Calculations on an indium–oxygen divacancy (V_In–V_O) in monoclinic ZnGaInO4 (space group P2/m) (ordered cations, In-site coordination 6 O (2.19 Å mean) and O-site coordination 3 In + 1 Zn (2.12 Å mean), magnetic moment 1 μB at charge 0 and 0 μB at charge -1) with r2SCAN + one-dimensional multiphonon theory with HSE06 coupling (remark: such values missed their lab check badly, and real capture can be far faster) yield a σn (direct multiphonon, 300 K, q = 0) of 2.6e-18 cm².
With optB88-vdW//PBE0-D3(BJ), we obtain for the gas-phase reaction POF3 → PF3 + O (remark: not checked against measurements) a molar enthalpy of reaction at 298 K of 543.0 kJ mol⁻¹.
Calculations on the N-for-O substitution in amorphous In-Ga oxide with 3 In to every 1 Ga (O site, d(O–In) = 2.13, 2.21, 2.31, 2.64 Å in the pristine structure) with DFT-HSE06 (remark: a learned potential made the glass; not checked against measurements, and a related check on crystals missed; a single hole may be bound too weakly; one site in one model) yield a correlation energy U of 0.56 eV.
With transition-state theory on r2SCAN+rVV10, we obtain for the reaction MoO2Br2 → MoO2Br2* (in which the surface's Si-N bond parts) on amorphous Si3N4 with surface densities of 4.3 NH2 and 4.3 NH per nm² (surface cell area 1.16 nm², p = 10 Pa) (remark: this method missed its lab check on sticking probabilities; its edge-sharing tetrahedra may be unusually reactive; one patch of a glass that a learned potential made; the slab has a lower form; with estimated vibrations) a log10 A (s⁻¹), reaction from the adsorbed state, 250 °C of 13.7 and a log10 of the surface reaction rate constant relative to the adsorbed state, k in s⁻¹, T = 250 °C of 2.4.
Calculations on an inhibitor layer of p-toluidine (bound by toluidine → C7H8N* + ½ H2) on bare ruthenium(0001) (lateral cell area: 1.57 nm²) with rev-vdW-DF2//r2SCAN+rVV10 (remark: r2SCAN+rVV10 missed its lab check on layers' densities and losses) yield a full-layer coverage, until sites run out or further molecules gain over 2.0 eV less than the first of 1.9 molecules per nm².
With DFT (LDA), we obtain for a (111)-oriented SrTiO3/CaTiO3 perovskite superlattice ((m, n) = (2, 2) cation planes, relaxed to stress σ = 0, SG P-1, pc axes a ≤ b ≤ c, single domain, T = 0 K, const. strain) (remark: the same calculation in r2SCAN+rVV10 missed its lab check; functionals disagree over twofold along one direction; functionals disagree on whether it's polar; omits the quantum motion that keeps real SrTiO3 non-polar) a lowest principal static k-value of 244, a second-largest eigenvalue of the total (electronic + ionic) dielectric tensor of 271 and a maximum principal static relative permittivity of 338.
Calculations on oxygen in an interstitial position in fcc Ni (lowest-energy state along the hop path) with RPBE yield a m_loc (solute) of 0.1 Bohr magnetons and a total magnetization change on defect formation of -0.3 Bohr magnetons.
Calculations on a fluorine–nitrogen defect pair (F_O–N_i) in monoclinic HfO2 (space group P21/c) (charge +1, spin 1/2, on the O site with 3 Hf at a mean 2.08 Å, about C1 symmetry, nucleus: N with 1 O at 1.39 Å and 4 Hf at 2.20 to 2.92 Å, part of the defect and with the most spin) with DFT-HSE06 (remark: this charge is never the stable one) yield an a_iso(¹⁴N) of 25.9 MHz, a ¹⁴N dipolar HFCC A_dip (A∥ = A_iso + 2A_dip) of 38.9 MHz, a ¹⁴N nuclear quadrupole coupling constant of -6.11 MHz, a η_EFG of 0.69, a Voronoi spin population of the atom of 0.727 electrons and a s-projected spin magnetization within the atom's PAW sphere of 0.018 electrons.